Simulation summary

At the r2SCAN0 level, trigonal TaSr5Sb3O15 (P3m1, no. 156) (remark: doubtful: it includes the strain energy of another functional's geometry) shows an alloy formation enthalpy from the P-3m1 parent compounds Sr5Ta4O15 and Sr5Sb4O15 of -3.777 meV per atom.